First-principles data

monoclinic HfO2 [P21/c], In on Hf's site next to a vacancy of O, on the O site with 3 Hf neighbours at a mean 2.08 Å, net spin 1 μB at charge 0 and 0 μB at charge -1 by r2SCAN (remark: one charge is never the lowest (negative U); one vibration describes it poorly; the host also self-traps holes; such barriers missed their lab check, and real ones can be far lower) → classical barrier for hole capture at charge state -1 (configuration-coordinate diagram) 0.43 eV, Marcus-theory energy barrier to hole capture, initial charge -1 0.24 eV